Calculated properties

DFT (r2SCAN) predicts that Al5As3S3 (space group Pmm2) has an average QTAIM charge of Al of 2.20 e, an average QTAIM charge of As of -2.10 e and an average QTAIM charge of S of -1.56 e.
r2SCAN+U gives AgNiTc2O8 (space group C2/m) an average QTAIM charge of Ag of 0.85 e, an average QTAIM charge of Ni of 1.41 e, an average QTAIM charge of Tc of 2.49 e and an average QTAIM charge of O of -0.91 e.